- [Co(C3H2O4)2(H2O)2]⁻ dissolved in water, octahedral, singlet, ligand bound by 4 carboxyl O; ligand, in any protonation state: malonate: ωB97M-V/SMD//B3LYP-D4 with no outer waters lowest Wiberg bond order from Co to the ligand's carboxyl O 0.38, highest Wiberg bond order from Co to the ligand's carboxyl O 0.45, Wiberg bond order from Co to water 0.27